Calculated properties

Zn2In2NbN5 (P21); DFT (r2SCAN); formation energy -0.4 eV/atom
monoclinic B$_4$Si$_3$ (Pm, #6); DFT (r2SCAN); net magnetic moment 0.0 μB/atom
tetragonal BNiSb$_2$ (P-4m2, #115); r2SCAN+rVV10; formation energy -0.1 eV/atom
triclinic As$_5$Ba$_3$WY (P-1, #2); DFT (r2SCAN); formation energy -1.1 eV/atom
ScTaB4 (Immm); DFT (r2SCAN); density 7.96 g/cm³; energy above competing phases -23 meV/atom; cohesive energy 7.07 eV/atom; states at Fermi level 0.11 per eV per atom
TlOsO3 (R-3); DFT (r2SCAN); density 8.51 g/cm³; energy above competing phases 23 meV/atom; cohesive energy 4.79 eV/atom
monoclinic AlCrN$_5$Sc$_3$ (Cm, #8); DFT (r2SCAN); density 4.44 g/cm³; energy above competing phases 34 meV/atom
monoclinic GePt$_2$SiZr$_2$ (P2$_1$/m, #11); r2SCAN+D4; bulk modulus 191 GPa
monoclinic Fe$_3$GaK$_4$O$_8$ (P2$_1$/c, #14); r2SCAN+U; formation energy -1.9 eV/atom
orthorhombic Gd$_2$NbO$_5$ (Pnma, #62); DFT (r2SCAN) (remark: the magnetic order is undecided); net magnetic moment 0.0 μB/atom
TiAu6 (P63/m); DFT (r2SCAN); formation energy -0.2 eV/atom
trigonal Co$_3$IrMn$_2$ (P3m1, #156); DFT (r2SCAN); net magnetic moment 0.9 μB/atom
triclinic CuMgMo$_2$N$_3$ (P1, #1); DFT (r2SCAN); formation energy -0.7 eV/atom
Ru2InSb5 (Cc); r2SCAN+rVV10; formation energy -0.2 eV/atom
MnInO2(BO3) (P-1); r2SCAN+U; theoretical band gap 0.0 eV
Li4AgTiSi2O9 (P4mm); DFT (r2SCAN); formation energy -2.5 eV/atom
orthorhombic CO$_5$Zn$_3$ (Pmn2$_1$, #31); r2SCAN+rVV10; density 4.55 g/cm³; energy above competing phases 111 meV/atom; cohesive energy 4.53 eV/atom
Sc2FeRh (Fm-3m), (310) surface; DFT (r2SCAN); surface energy 1.7 J/m2
VMoC (R-3m); DFT (r2SCAN); formation energy -0.2 eV/atom
orthorhombic LiN$_4$Nb$_2$Ta (Pnn2, #34), (103)-oriented surface; DFT (r2SCAN); surface energy 2.4 J/m2
orthorhombic AlO$_6$SnTa (P2$_1$2$_1$2, #18); r2SCAN+rVV10; net magnetic moment 0.0 μB/atom
Cr2SiBi (P-6m2); r2SCAN+rVV10; largest atomic moment 2.90 μB; magnetisation 0.00 T; size of the spin polarisation at Fermi level 0.00 %; lead of parallel spins over the best other order -138 meV per magnetic atom
orthorhombic Ba$_2$O$_3$Sn (Pnma, #62); DFT (r2SCAN); density 5.78 g/cm³; cohesive energy 5.09 eV/atom
hexagonal AlCo$_5$ (P-62m, #189); DFT (r2SCAN); volume 11 Å³/atom